DFT results

SrGaF₅ in C2/c; r2SCAN shifted to the HSE06 gap; onset of direct absorption at 1 per μm: 8.70 eV; computed onset above band gap: 0.35 eV; onset of direct absorption at 10 per μm: 9.38 eV; direct absorption at 589 nm: 0.00 per μm; efficiency of an ideal solar cell 0.5 μm thick by direct absorption: 0.0 %